Calculated properties

Formula & System & Method & Remark & Result \\
\hline
an O vacancy near the interface of amorphous HfO2 on monolayer MoS2 & 1.1 Å into the amorphous HfO2 from interface 1, total charge +2, reaction: H in the O vacancy + H on a nearby anion → the vacancy + H2 & HISS + transition-state theory with a kT/h prefactor & one path at one site in one model; may include a change elsewhere in the stack; the reactants have a lower arrangement; not checked against measurements & log10 of the zero-point-corrected forward rate per second (at 125 °C) -1.6; log10 of the zero-point-corrected forward rate per second (at 400 °C) 4.6 \\
near-interface N dangling bond back-bonded to two Si for Si$_{3}$N$_{4}$ on polar Al$_{0.25}$Ga$_{0.75}$N faces & 1.8 Å into the amorphous Si3N4 from interface 2, the N face, (000-1), of Al0.25Ga0.75N against Si3N4, total charge 0, reaction: among the atoms of N• + H2, a step that breaks N-H and N-H and forms N-Si, N-H and Si-H & HSE06 + transition-state theory with a kT/h prefactor & one path at one site in one model; a more direct path may be much lower; the dangling bond's spin starts on another atom; more than one step, with one saddle converged; not checked against measurements & log10 of the zero-point-corrected forward rate per second (at 125 °C) -13.2; log10 of the zero-point-corrected forward rate per second (at 400 °C) -2.3 \\
regular B-N bond near the interface of h-BN on monolayer WSe2 & 1.9 Å into the h-BN from interface 1, total charge 0, reaction: among the atoms of B-N + H2, a step that breaks H-H and forms B-H and N-H & RPBE + transition-state theory with a kT/h prefactor & one path at one site in one model; a more direct path may be much lower; may include a change elsewhere in the stack; not checked against measurements & log10 of the zero-point-corrected forward rate per second (at 125 °C) -9.8; log10 of the zero-point-corrected forward rate per second (at 400 °C) -0.3; log10 of the zero-point-corrected reverse rate per second (at 125 °C) 8.4; log10 of the zero-point-corrected reverse rate per second (at 400 °C) 10.5 \\
regular Zn-O bonding site near the all-amorphous interface of SiO$_{2}$ on InGaZnO$_{4}$ & 0.6 Å into the amorphous SiO2 from interface 1, total charge 0, reaction: among the atoms of Zn-O + NH3, a step that breaks In-O, In-O, Zn-O, Zn-O, Zn-O, Si-N and N-H and forms In-O, Zn-N, Zn-O, Zn-N and O-H & HISS + transition-state theory with a kT/h prefactor & one path at one site in one model; a more direct path may be much lower; may include a change elsewhere in the stack; not checked against measurements & log10 of the zero-point-corrected forward rate per second (at 125 °C) -38.4; log10 of the zero-point-corrected forward rate per second (at 400 °C) -17.2; log10 of the zero-point-corrected reverse rate per second (at 125 °C) -8.5; log10 of the zero-point-corrected reverse rate per second (at 400 °C) 0.5 \\
N(Si)2 dangling-bond defect near the Si(001)/Si$_{3}$N$_{4}$ interface & 1.6 Å into the amorphous Si3N4 from interface 1, total charge 0, reaction: N-H + H′2 → N-H′ + HH′ & r²SCAN+rVV10 + transition-state theory with a kT/h prefactor & one path at one site in one model; more than one step, with one saddle converged; not checked against measurements & log10 of the zero-point-corrected forward rate per second (at 125 °C) -14.5; log10 of the zero-point-corrected forward rate per second (at 400 °C) -3.1; log10 of the zero-point-corrected reverse rate per second (at 125 °C) -14.5; log10 of the zero-point-corrected reverse rate per second (at 400 °C) -3.1 \\
unsaturated Si bond (backing atoms Ge, Ge, Si) in the vicinity of the boundary between HfO$_{2}$/SiO$_{2}$ and Si$_{0.75}$Ge$_{0.25}$(001) constrained to the Si in-plane lattice parameter & 0.6 Å into the Si0.75Ge0.25 from interface 4, the lower (001) face of Si0.75Ge0.25 against SiO2, total charge -1, reaction: Si-H + H in a bond of the channel → bare Si + H2 & HSE06 + transition-state theory with a kT/h prefactor & one path at one site in one model; the bonds that change differ from those named; this method missed its lab check & log10 of the zero-point-corrected forward rate per second (at 125 °C) 0.3; log10 of the zero-point-corrected forward rate per second (at 400 °C) 5.7; log10 of the zero-point-corrected reverse rate per second (at 125 °C) 8.4; log10 of the zero-point-corrected reverse rate per second (at 400 °C) 10.5 \\
regular Si-O bond near the interface of SiO2 on the polar faces of GaN & 1.3 Å into the amorphous SiO2 from interface 1, the Ga face, (0001), of GaN against SiO2, total charge 0, reaction: Si-O + HF → Si-F + H-O & RPBE + transition-state theory with a kT/h prefactor & one path at one site in one model; not checked against measurements & log10 of the zero-point-corrected forward rate per second (at 125 °C) -11.8; log10 of the zero-point-corrected forward rate per second (at 400 °C) -1.5; log10 of the zero-point-corrected reverse rate per second (at 125 °C) -13.8; log10 of the zero-point-corrected reverse rate per second (at 400 °C) -2.7 \\
SiO$_{2}$ with incorporated nitrogen on Si(001) & Si dangling bond (backed by three Si, a centre of the Pb family) near the interface, 1.0 Å into the Si from interface 1, total charge 0, reaction: Si• + H2 → Si-H + H & HISS + transition-state theory with a kT/h prefactor & one path at one site in one model; the released atom ends up bonded, not free; the same calculation in HSE06 missed its lab check & log10 of the zero-point-corrected forward rate per second (at 125 °C) 9.4; log10 of the zero-point-corrected forward rate per second (at 400 °C) 11.1; log10 of the zero-point-corrected reverse rate per second (at 125 °C) 10.2; log10 of the zero-point-corrected reverse rate per second (at 400 °C) 11.5 \\